Calculated properties

crystal & symmetry & case & functional & result \\
\hline
ordered SnMo0.5W0.5O4 & #25 & SL with (m, n) = (2, 2) & DFT-r2SCAN & average distance d_avg from W to the 6 nearest atoms 1.994 Å \\
WTaHf2Si2 & #11 & SL with (m, n) = (4, 4) & DFT-r2SCAN & average distance d_avg from W to the 6 nearest atoms 2.643 Å; average distance d_avg from Ta to the 6 nearest atoms 2.658 Å \\